Crystal & Symmetry & System & Method & Remark & Result \\
\hline
Co & P6₃/mmc, hexagonal & strained along the (10-10) plane normal, no lateral cell relaxation & RPBE & past the first instability in PBEsol & true stress σ at a tensile strain of 15% 26.4 GPa; true stress σ at a tensile strain of 18% 28.0 GPa; true stress σ at a tensile strain of 21% 29.1 GPa; true stress σ at a tensile strain of 24% 29.8 GPa; true stress σ at a tensile strain of 27% 30.2 GPa; true stress σ at a tensile strain of 30% 30.1 GPa \\
β-Si₃N₄(0001) termination carrying 6.0 NH₂ + 6.0 NH per nm² & - & Sb atom (in C4H10O2Sb; bonded to 2 O, and to N of the surface) of the adsorbed product of the step N-H* + Sb(OEt)3 → N-Sb(OEt)2* + EtOH, θ = 0.67 nm⁻² & r²SCAN on r²SCAN+rVV10 geometries & the product may have lower forms; less sure, as electrons probably drifted into a level that the hole pulls down & final-state partial charge on Sb from Bader analysis, including the charge of the core hole 2.09 e; ΔN_Bader of the adsorbate (core-hole state minus ground state, overestimates charge transfer) 0.32 \\
adsorbed SiCl₂SiCl₃ on tetragonal WSi₂(112) (Si termination, 4.8 N/nm² preadsorbed) & - & cell cross-section 1.24 nm^2 & rev-vdW-DF2 & this method missed its lab check on clean surfaces; the surface itself rearranges; the layer rearranges into a lower form than its reference; an adsorbed state may be short-lived & change in adsorption energy relative to the clean surface (positive = weaker binding) 0.18 eV \\
O vacancy near the SiO₂/4H-SiC(1-100) interface & - & 0.4 Å from interface 1 in a-SiO₂, coordinated by 2 Si & TASK & one site in one model; shallow levels aren't counted; its rebonding leaves an atom further out short of a bond; involves a charge that breaks a bond of the interface's own & favoured charge state with the Fermi energy at the 4H-SiC VBM 0.00 e; q at E_F = E_CBM (4H-SiC) -1 e \\
6-atom nickel nucleus on the clean TaC(100) surface & - & most stable 3D or vertical isomer & r²SCAN+rVV10 & the heaped form may be barely stable, or a saddle & shortest Ni-Ni distance in the cluster 2.31 angstrom; shortest distance to a surface C atom 1.84 angstrom; cluster charge by Bader (QTAIM) partitioning -0.57 e; Σm_Hirshfeld over the cluster atoms (spin only) 1.7 μ_B; adhesion energy from a single-point free-cluster reference at the supported geometry (positive if bound) 13.32 eV \\
ordered Hf₀.₅Zr₀.₅O₂ & Pc, monoclinic & La_Hf–Y_Zr complex, polar orthorhombic phase, Hf and Zr in alternate (001) planes, charge 0, atom: Y with 7 O at 2.19 to 2.35 Å, part of the defect & HSE06 ΔSCF on r²SCAN geometries & such values missed their lab check, which had only other elements & Y 3d core-level binding energy shift relative to substitutional Y on the Hf site in charge state -1 0.28 eV \\
hydroxylated α-Al2O3(0001), with 15.3 bridging OH per nm² & - & reaction O-WF5* + H2O → O-WF4(OH)* + HF (co-reactant's ligand exchange; following O-H* + WF6 → O-WF5* + HF; the grafted W is bonded to one O of the surface), 1.37 nm² cell & RPBE//r²SCAN+rVV10 & r2SCAN+rVV10 missed its lab check on barriers; other bonds change too & ΔE‡_rev (adsorbed products → TS) 0.99 eV \\
a-HfO₂/a-SiO₂ stack & - & O atom (bonded to 3 Hf at 2.06 to 2.22 Å; 2.2 Å from the defect's centre; 2.2 Å into the amorphous HfO2 from the interface) at an O vacancy with added H (charge +1; 1.2 Å into the amorphous HfO2 from the interface) in a stack & PBEsol ΔSCF on HSE06 geometries & atoms' shifts narrowly missed their lab check; one small model of the interface & oxygen 1s binding energy minus its average over the interior of the amorphous HfO₂ lacking the defect 0.42 eV; O 1s initial-state shift with respect to the average binding energy in the interior of the amorphous HfO₂ without the defect 0.50 eV; final-state term in ΔE_B(O 1s), taking the interior mean of the defect-free amorphous HfO₂ as zero -0.08 eV \\
trigonal YOF & - & Crᵢ center & r²SCAN with HSE06 band edges & a lower state may be missing; an unsure finite-size correction; such peaks were too low in GaN & photoluminescence peak energy for radiative recombination of a conduction-band electron with the defect in charge state +3 1.66 eV \\
otherwise H-covered Ge(110) & - & reaction SiH2CH3* + H* → SiH2* + CH4(g) (elimination from an adsorbed fragment; the group's CH3 leaves with the other site's H) at two bonded surface atoms (Ge-SiH2CH3 and Ge-H), 1.36 nm² cell & RPBE//r²SCAN+rVV10 & not checked against measurements; other bonds change too & energy change of reaction, final state = separated products 0.76 eV; reaction energy to the adsorbed products, before desorption 0.84 eV; product desorption energy -0.08 eV \\
the aqueous cleavage of the Si-N bond of SiF3-NHCH3 (a cluster model of SiCN) by water (helped by H3PO4) & - & 3 further explicit waters, etchant at 1 mol/L, associative path & ωB97M-V/SMD//B3LYP-D4 & this method missed its lab check; ωB97M-V's Si-N barriers are far below those from measured etch rates & gas-phase electronic contribution to the activation free energy at 25 °C 3.9 kJ mol⁻¹; continuum solvation component of the Gibbs free energy barrier at 25 °C 86.6 kJ mol⁻¹; zero-point component ΔE_ZPE of the Gibbs activation energy at 25 °C -17.9 kJ mol⁻¹; thermal enthalpy contribution to the Gibbs free energy of activation at 25 °C 5.4 kJ mol⁻¹; entropy term (-TΔS) of the free energy barrier at 25 °C -16.3 kJ mol⁻¹ \\
rutile TiO₂ & - & Mn_Ti center, charge +1, spin 2, about C1 symmetry, nucleus: O with 3 Ti at 1.94 to 1.99 Å, 4.13 Å from the atom with the most spin, mean of 4 alike & DD-PBE0 on HSE06 geometries & a lower, rearranged state exists & isotropic ¹⁷O hyperfine constant A_iso -1.01 MHz; A_dip(¹⁷O) (A∥ = A_iso + 2A_dip) -1.29 MHz; e²qQ/h for ¹⁷O 1.47 MHz; site spin magnetisation (Voronoi-cell integration) 0.027 electrons \\